1. Ca2CdPSb (Cmc21), -0.5% uniaxial strain along [100]: r2SCAN (remark: doubtful) conduction-band effective mass 0.31 m₀
2. LaMgGeI (R-3m): HSE06+D3(BJ) calculated electronic band gap 1.29 eV